Computed values

r2SCAN with spin-orbit coupling run on Y3Au4Zn2 (Imm2) finished: average band spin splitting at the Fermi energy calculated with r2SCAN = 58 meV
r2SCAN with spin-orbit coupling run on Bi3Te (Pmm2) finished: average band spin splitting at the Fermi energy calculated with r2SCAN = 59 meV
r2SCAN with spin-orbit coupling run on LiBa2Rh (R3m) finished: average band spin splitting at the Fermi energy calculated with r2SCAN = 26 meV